Calculated properties

Formula  Space group  Functional  Remark  Direction-averaged hole mass m_h (harmonic mean) [m_e]
ZrCu2S3  P21/m  LDA  doubtful: it relaxed to a cell whose proportions differ from the given one's by over 8%  0.941